First-principles data

CH2C(C)CCCH* → CH2C(C)C* + CHC* on Ru(10-15) by rev-vdW-DF2 (remark: not checked against measurements) → surface reaction energy ΔE, each adsorbate in its own cell -0.65 eV
the reaction CH2CO* → CH2* + CO* on Mo(110) by r2SCAN+rVV10//rev-vdW-DF2 (remark: not checked against measurements) → surface reaction energy ΔE, each adsorbate in its own cell -0.12 eV